Computed values

diamond-cubic Ge, defect pair of Ga on a lattice site and C on a lattice site, at the measured lattice, charge -1, atom: C with 3 Ge at 2.07 to 2.08 Å and 1 Ga at 2.09 Å, part of the defect / HSE06 ΔSCF on r2SCAN geometries (remark: such values missed their lab check; one k-point can split like atoms by about 0.3 eV) / core-level C 1s binding-energy shift (relative to C on Ge's site at charge 0): -0.58 eV
GeO2 in non-crystalline form, one H2O molecule / transition-state theory on rev-vdW-DF2 on r2SCAN+rVV10 geometries (remark: not checked against measurements; a learned potential made the glass; may hold only below about 10^-1 Pa; uncertain by an order of magnitude or more; a real film may be far more permeable; in some cells what the saddle joins is unconfirmed, or one of the path's saddles is unconfirmed, so the barrier may be too low, or a lower path may be missing, or the gas only turns or shifts at the saddle) / log10 of the permeability in mol/(m s Pa) (dilute gas, 25 °C, median over 5 cells): -16.9
β-Si3N4(10-10) with 4.5 NH2 and 4.5 NH per nm², Ga atom (bonded to 3 C, and to N of the surface) of intact adsorbed GaMe3, coverage 0.76 per nm² / PBEsol ΔSCF on r2SCAN+rVV10 geometries (remark: its lab check passed, but had no case like this; its calibration, in a metal, may not carry over) / core-level Ga 2p3/2 binding energy (from the vacuum level of the adsorbate-free surface, calibrated to one measured line): 1120.30 eV
reaction SiH3N(CH3)2* → SiH2N(CH3)2* + H* on Co/Si-terminated CoSi(100) precovered with 1.9 (Cp) per nm², surface cell area 1.56 nm² / optB88-vdW//rev-vdW-DF2 (remark: the same calculation in rev-vdW-DF2 missed its lab check on clean surfaces' barriers) / energy of the transition state relative to the gas-phase reactant: -1.77 eV
β-Ga2O3 (space group C2/m), C on O's site next to Si on Ga's site, charge 0, at a 3-fold site of O and a 4-fold site of Ga, C1 symmetry, atom: the defect's C, with 1 Si and 2 Ga as neighbours / r2SCAN / on-site force constant (stiffest axis, with all other atoms held): 35.6 eV/Å² / on-site force constant (middle axis, with all other atoms held): 28.0 eV/Å² / on-site force constant (softest axis, with all other atoms held): 6.87 eV/Å²
reaction Si2Cl6* → 2 SiCl3* on Si-terminated NbSi2(10-12) precovered with 3.9 Si per nm², surface cell area 1.53 nm² / r2SCAN+rVV10//rev-vdW-DF2 (remark: not checked against measurements; the surface itself rearranges; the search may have missed a lower arrangement of the layer) / reaction energy (each species adsorbed separately): -1.65 eV
amorphous oxide of Ga and Zn in the atomic ratio 2:1, O atom (bonded to 2 Ga and 1 Zn; 1.63 Å from the defect) at an O vacancy with one H 3.4 Å away (charge +1; as H on metal; the missing O was bonded to 2 Ga and 1 Zn; the metals nearest to the vacant site are Ga at 1.7 Å, Ga at 2.0 Å, Zn at 2.1 Å, Ga at 3.3 Å and Zn at 3.4 Å) / r2SCAN (remark: such values missed their lab check; a learned potential made the glass) / quadrupole coupling C_Q of ¹⁷O: 5.73 MHz / field-gradient asymmetry η: 0.24
a-La2O3/a-HfO2 interface with a nearby oxygen vacancy, 1.2 Å into the amorphous La2O3 from interface 1, total charge +1, reaction: H in the O vacancy → the vacancy + H on a nearby anion / HSE06 (remark: one path at one site in one model; an end point may not be fully relaxed; may include a change elsewhere in the stack; not checked against measurements) / reverse barrier: 0.35 eV
solution-phase reaction HF + Hf(OH)(OSiH3)3 → SiH3(OH) + HfF(OH)(OSiH3)2 (solvent: water), 1 M undissociated species in pure water, implicit solvent only / r2SCAN-D4/SMD//B3LYP-D4 (remark: checked against only a few measurements; the continuum hydrates HF too weakly) / Gibbs energy of reaction at 25 °C: -37.7 kJ/mol
AlH2I adsorbed on Al-terminated D023-ZrAl3(110) / detailed balance with unit sticking on r2SCAN+rVV10//rev-vdW-DF2 (remark: the same calculation in rev-vdW-DF2 missed its lab check on binding energies) / log10 of the desorption rate constant in s⁻¹ (200 °C): -9.0 / log10 of the desorption rate constant in s⁻¹ (300 °C): -4.4 / log10 of the desorption rate constant in s⁻¹ (400 °C): -1.2
wurtzite AlN, defect pair of substitutional O on the N site and substitutional Ga on the Al site, q = 0, S = 1/2, approximate Cs symmetry / PBEsol on HSE06 geometries (remark: this charge is never the stable one) / net spin on all the Al atoms: 0.18 electrons / net spin on all the Ga atoms: 0.34 electrons / net spin on all the N atoms: 0.33 electrons / net spin on all the O atoms: 0.15 electrons
bare RuO2(110), ordered monolayer of the phosphonic acid C4H11O3P (R-PO(OH)2 → RPO3H* + H*, R = butyl, H* on a surface anion), 2.55 molecules per nm², 1 per cell / r2SCAN+rVV10 on rev-vdW-DF2 geometries (remark: not checked against measurements; r2SCAN+rVV10's magnetism here may be an artefact) / work function of the uncoated surface: 5.61 eV
thermal-mode ALD of Mo5Si3, step 1 MoF5, step 2 SiH4, step 3 H2, on the Si-terminated Mo5Si3(110) growth surface, doses: 10 Pa for 2 s then 100 Pa for 10 s then 100 Pa for 10 s, with 5 s purges / a mean-field microkinetic model on optB88-vdW//rev-vdW-DF2 (worse than guessing on published processes) (remark: this model missed its lab check; growth from the precursor alone may be false; some by-products' volatility is assumed; saturation is unsure, as dense layers rebuild the surface; self-limited growth, off the film's composition; the amount may depend on the film's assumed reach) / net Mo growth per cycle (300 °C): 0.42 atoms/nm² / net Si growth per cycle (300 °C): 0.85 atoms/nm² / net Mo growth per cycle (400 °C): 2.7 atoms/nm² / net Si growth per cycle (400 °C): 5.3 atoms/nm²
amorphous oxide of Ga and Zn in the atomic ratio 1:1, O atom (neighbours Ga at 1.87 Å (which has 4 O), Ga at 1.88 Å (2 O), Zn at 1.93 Å (4 O); 2.73 Å from the defect) at an O vacancy holding one H (charge -1; as H on metal; the missing O was bonded to 2 Ga and 2 Zn; nearest metals Ga at 1.1 Å, Ga at 1.7 Å, Zn at 2.3 Å, Zn at 2.4 Å and Zn at 3.5 Å) / HSE06 ΔSCF on r2SCAN geometries (remark: not checked against measurements; a learned potential made the glass; metals trap two of the electrons; without the cell's charged background, about 0.2 eV higher per unit of positive charge) / core-level O 1s binding-energy shift (relative to its element's mean in the defect-free film): -0.12 eV
Al5W (space group P6322, #182), defect pair of an Al vacancy and interstitial O, vacancy on the 2d Al site, in a hole beside the vacant site / RPBE + defect scattering theory (remark: not checked against measurements; only the initial slope, as a whole at.% may add far less; probably only metastable against splitting into two defects) / residual resistivity in the dilute limit (averaged over directions): 53.6 μΩ cm per at.%
(0001) surface of ruthenium with every fcc hollow occupied by one hydrogen atom, surface Ru atom (bonded to 2 H and 9 Ru; level with the adsorbate-free surface's top heavy atom; one of 3 alike) beside reacted Ta(NtBu)(NEt2)3 (turned into C16H40N4Ta (with H from the slab, with no bond to the surface)), θ = 0.63 nm⁻² / PBEsol ΔSCF on r2SCAN+rVV10 geometries (remark: its lab check passed, but had no case like this; other products may be lower) / core-level Ru 3d5/2 binding energy (from the Fermi level, calibrated to one measured line): 279.72 eV / core-level Ru 3d5/2 binding-energy shift (relative to the substrate's own line): -0.27 eV